Simulation summary

Calculations on Mn8Si2B3 (Pmmn) with r²SCAN yield an energy of formation of -0.32 eV/atom. With HSE06, we obtain for LiYC2O6 (I-42d, #122) a theoretical band gap of 6.98 eV. Calculations on In3CuSe5 (Fdd2, #43) with HSE06 yield a theoretical least direct gap of 0.96 eV and a theoretical band gap with spin-orbit coupling of 0.92 eV. Experimentally, In3CuSe5 (phase not stated) has a band gap of 1.18 eV (ordered vacancy compound). Calculations on UMn6Ge6 (Immm) with r²SCAN yield a mean energy of a set of vacancies of 1.36 eV. Calculations on Cd5TeSe4(100) (I-4m2, #119) with r²SCAN yield a surface energy of 0.34 J/m2. With HSE06, we obtain for Ga6Ba4O13 (Iba2, #45) a complexity factor of the electrons in HSE06 of 1, an electron mass in HSE06, in the lightest direction of 0.39 mₑ, an electron mass in HSE06, in the heaviest direction of 0.42 mₑ, a least vertical distance from the electrons' band to the next, near its edge, in HSE06 of 1.28 eV, an assured complexity factor of the electrons in HSE06 of 1 and an assured density-of-states mass of the electrons in HSE06 of 0.39 mₑ. Calculations on CO2(0001) (R-3c, #167) with r2SCAN+rVV10 yield a surface energy of 0.13 J/m2. With r²SCAN, we obtain for AuGe32Si31 (P-43m, #215) a volume of 21.4 Å³/atom. With r²SCAN, we obtain for TiVSiC (P-6m2) an energy of formation of -0.71 eV/atom. With r²SCAN, we obtain for PbK2O3 (Cmc2_1, #36) a theoretical band gap of 1.83 eV. With r²SCAN, we obtain for PtPb2O6 (P4_2/mnm, #136) a theoretical band gap of 0.00 eV. With r²SCAN, we obtain for the (331) surface of Heusler Co2FeSn (Fm-3m) a surface energy of 1.90 J/m2. Calculations on the (010) surface of Ca2AuN (Cmcm) with r²SCAN yield a work function of 3.96 eV. Calculations on CuSn2Sb3 (Cc) with r2SCAN+rVV10 yield an energy of formation of 0.03 eV/atom. Calculations on AuCo2Te4(103) (C2/m, #12) (treated as non-magnetic) with r2SCAN+rVV10 yield a surface energy of 0.48 J/m2. Calculations on CuPdV3(001) (I4mm, #107) with r²SCAN (remark: on the Cu side of (001), O next to Cu, H to Cu and V) yield a barrier to splitting adsorbed H2O in r2SCAN of 0.69 eV, a barrier to splitting gaseous H2O in r2SCAN of 0.22 eV and a transition-state energy for splitting H2O in r2SCAN of 0.217 eV. With r²SCAN, we obtain for epsilon-Fe2N-type W2C a net moment of 0.00 μB/atom. With r²SCAN, we obtain for Ag2Ba4O (P2_1/m, #11) an energy of formation of -0.91 eV/atom. Calculations on the point defect H_i in Nb5HfC4 (C2/m, #12) with r²SCAN yield a binding energy of one added H atom of 0.80 eV, a volume that one added H atom takes up of 0.2 Å³ and a change of the cell's net moment with one H atom added of 0.00 μB. Calculations on VSiO3 (C2/c, #15) (face: (1 0 1)) with a learned potential, on slabs that it relaxed and DFT didn't yield a mean surface energy of the equilibrium shape, from slabs that a learned potential relaxed and DFT didn't of 1.52 J/m², a share of the equilibrium shape on its main form of face, from slabs that a learned potential relaxed and DFT didn't of 33 %, a flatness of the equilibrium shape, from slabs that a learned potential relaxed and DFT didn't of 1.11, an elongation of the equilibrium shape, from slabs that a learned potential relaxed and DFT didn't of 1.212, a sphericity of the equilibrium shape, from slabs that a learned potential relaxed and DFT didn't of 0.91 and a share of the equilibrium shape on {101}, from slabs that a learned potential relaxed and DFT didn't of 11 %. With r²SCAN, we obtain for the (100) surface of Zr7TaC8 (Fm-3m) a surface energy of 1.68 J/m2. With r²SCAN, we obtain for the (111) surface of Ba2AgZn3 (Fmmm) a surface energy of 0.51 J/m2. Calculations on Ag2MgO4 (I41/a) with r²SCAN yield a net moment of 0.00 μB/atom. Calculations on Cu8In7CrSe8S8 (C2) with HSEsol yield an energy of formation of -0.59 eV/atom.